formula & space group & system & theory & remark & maximum zone-center phonon frequency (no LO-TO splitting) [cm-1] \\
\hline
NaTlSeTe & I212121 & on the lattice of NaInSeTe & r2SCAN & without LO-TO splitting & 207 \\
Ga$_2$GeTe & I-42d & at p = 4 GPa & LDA & without LO-TO splitting & 316 \\
AgPd$_3$Hf$_2$ & P4mm & -0.5% uniaxial deformation along [001] & r2SCAN & without LO-TO splitting & 188 \\
Ta$_2$S$_5$ & C2/c & - & PET-OMat-S (machine-learned potential) & without LO-TO splitting & 449 \\
RuRhZnSn & F-43m & - & optB88-vdW & without LO-TO splitting & 187 \\
Ga$_3$InP$_2$Sb$_2$ & P3m1 & - & PET-OMat-S (machine-learned potential) & without LO-TO splitting & 330 \\
Ti$_7$Ge & Pm-3 & - & MACE-MPA-0 (machine-learned potential) & without LO-TO splitting & 242 \\
Zn$_4$CdSe$_4$Te & R3m & at p = 2 GPa & Stillinger-Weber (force field) & without LO-TO splitting & 335 \\